DFT results

| crystal | symmetry | system | functional | ¹³C hyperfine tensor eigenvalue with the smallest absolute value [MHz] | ¹³C hyperfine tensor eigenvalue with the second-largest absolute value [MHz] | A(¹³C) principal value (largest in magnitude) [MHz] | part of the ¹³C hyperfine constant a_iso due to core-electron spin polarization [MHz] |
|---|---|---|---|---|---|---|---|
| C | Fd-3m | Ge on C's site next to Mg on C's site, charge -1, spin 1/2, about Cs symmetry, nucleus: C with 4 C at 1.51 to 1.55 Å, 4.37 Å from the atom with the most spin, mean of 2 alike | DFT-HSE06 | 14.4 | 14.7 | 18.2 | -0.59 |